First-principles data

Bi4Si9O24 (P-6) by r2SCAN → electronic part of the relative permittivity (ε_el) 3.08, min. optical phonon freq. (Γ point) 47 1/cm, highest Γ-point phonon frequency including LO–TO splitting 1178 1/cm
TlBiTi2O6 (P4/mmm) by r2SCAN → electronic part of the relative permittivity (ε_el) 5.00
Na3TlF6 (R3) by r2SCAN → electronic part of the relative permittivity (ε_el) 2.09, min. optical phonon freq. (Γ point) 125 1/cm, highest Γ-point phonon frequency including LO–TO splitting 462 1/cm
α-tungsten trioxide (P4/nmm) by r2SCAN → electronic part of the relative permittivity (ε_el) 5.82, lowest optic-mode frequency ω_opt,min -167 1/cm, highest Γ-point phonon frequency including LO–TO splitting 1056 1/cm, refractive index for light polarised along the slowest principal axis 2.57, largest principal component of the Born dynamical charge on tungsten 11.27 e; vs experiment: WO3 (P21/c): electronic permittivity 5 (300 K)
zuktamrurite (iron diphosphide) by r2SCAN → electronic part of the relative permittivity (ε_el) 18.36, lowest optic-mode frequency ω_opt,min 223 1/cm, highest Γ-point phonon frequency including LO–TO splitting 498 1/cm, average transverse effective charge of iron -5.75 e, refractive index for light polarised along the slowest principal axis 4.46
LiNdTi2O6 (R3) by r2SCAN → electronic part of the relative permittivity (ε_el) 5.44, min. optical phonon freq. (Γ point) 102 1/cm, highest Γ-point phonon frequency including LO–TO splitting 831 1/cm, mean polar phonon frequency 154 1/cm
HgTaVO6 (Cm) by r2SCAN → electronic part of the relative permittivity (ε_el) 5.24
CaPa2N4 (P2/m) by r2SCAN → electronic part of the relative permittivity (ε_el) 6.36, min. optical phonon freq. (Γ point) -64 1/cm, highest Γ-point phonon frequency including LO–TO splitting 645 1/cm